- SrLaZnRuO₆ (space group Pc): r2SCAN meta-GGA theoretical density 6.56 g/cm^3, energy relative to the most stable decomposition products -12 meV per atom, cohesive energy 5.43 eV/atom
- ZrTa2N (space group I4/mmm): r2SCAN meta-GGA mean atomic volume 15.7 Å³ per atom